DFT results

Task: estimate the HSE06+D3 result for CTe2 in Pbcn, orthorhombic ((001) in-plane biaxial strain of +1.2%).
Answer: lattice parameter a 6.698 Å, unit-cell edge length b 8.688 Å, c 8.095 Å, mass per unit volume 3.768 g cm⁻³, mean nearest-neighbor separation 1.895 Å and minimum distance from Te to its nearest neighbors 1.895 Å

Task: estimate the PET-OMAD-S (machine-learned potential) result for CuMo in Pm-3m, cubic.
Answer: E − E(Pmma) 258.6 meV atom⁻¹

Q: What does rev-vdW-DF2 give for ordered Sr0.5Ca0.5PdSn2Si in C2, monoclinic?
A: The computed bandgap energy is 0.00 eV.

Task: estimate the PBEsol result for AlIn2N3 in P-3m1, trigonal.
Answer: volume 11.1 Å³ per atom

Task: estimate the PET-OMat-S (machine-learned potential) result for WCaSrO5 in P1, triclinic.
Answer: volume 16.5 Å³ per atom

Task: estimate the r2SCAN result for KCo2Se2 in I4/mmm (remark: doubtful: it relaxed to a cell whose proportions differ from the given one's by over 8%).
Answer: volume 20.8 Å³ per atom

Q: What does optB88-vdW give for CaGeTe2 in P4/mmm, tetragonal (remark: doubtful: it includes the strain energy of another functional's geometry)?
A: The heat of formation is -0.89 eV/atom.

Task: estimate the PBEsol result for InHBr2 in I4/mcm, tetragonal.
Answer: VRH shear modulus G 6.40 GPa, Young's modulus E in the Hill approximation 17.07 GPa, C11 32.18 GPa, C12 20.25 GPa and C13 14.76 GPa

Q: What does mBEEF give for Pd2Co3Si5 in P4/mmm, tetragonal (remark: doubtful: it includes the strain energy of another functional's geometry)?
A: The heat of formation is -0.29 eV/atom.

Q: What does PBEsol give for ordered Cs1.5Li0.5PdH2 in Amm2, orthorhombic?
A: The volume is 23.1 Å³ per atom.

Task: estimate the r2SCAN+D3(BJ) result for Zr2PtSe3Te2S in Cm, monoclinic.
Answer: heat of formation -1.04 eV/atom

Task: estimate the PBEsol result for CoW in Pm-3m (remark: not the ground state).
Answer: heat of formation 0.31 eV/atom

Task: estimate the Hartree-Fock result for NbInP2O8 in C2/m, monoclinic (3 GPa).
Answer: onset energy of strong light absorption (abs. coeff. 10/μm) 8.745 eV, spectral reflectance at 589 nm 5.725 %, RI at 589 nm 1.629, 589 nm extinction coefficient 0.000, RI at 193 nm 1.745 and 193 nm extinction coefficient 0.000

Task: estimate the PET-OMat-S (machine-learned potential) result for Cu9Pd2Pt in P4/mmm, tetragonal.
Answer: volume 12.8 Å³ per atom

Task: estimate the PET-OMat-S (machine-learned potential) result for Al3CuPtNi in Pmm2, orthorhombic.
Answer: minimum optical phonon frequency ω_min at the Γ point (imaginary modes negative) -105.9 1/cm

Task: estimate the OFR2 result for AlLi2BSe4 in I-4, tetragonal.
Answer: heat of formation -0.86 eV/atom